With PBEsol, we obtain for the GaAl2P3(110) surface in Cmc2_1 (t_film = 7.6 Å) an E_vac − E_VBM of 5.75 eV.

Calculations on the (100) surface of WVO4 in P-421m (9.4 Å film) with HSE06 yield an E_vac − E_VBM of 5.66 eV.